HSEsol predicts that AlB7Sb8 (Imm2) (remark: doubtful: it includes the strain energy of another functional's geometry) has a formation energy referenced to the P42/mnm phases of AlSb and BSb of 111.7 meV per atom.

In the lab, ZnS (phase not stated) shows a band gap of 3.54 eV (300 K, direct). ωB97X predicts that ZnS (P3m1) has a calculated largest energy gap near the Fermi level of 8.005 eV and a calculated energy gap between occupied and unoccupied states of 8.005 eV.

Measurements on Mo2C (cph metal sublattice) find a formation enthalpy of -46 kJ/mol (298 K). RPA@r²SCAN predicts that Mo2C (I4/mcm) has a ΔEf of 0.2 eV/atom.

DFT-LDA gives a 2D form of TiSbSe4 (C2/m) (3 layers) a N(E) within ~0.2 eV of EF of 0.453 states/eV per atom.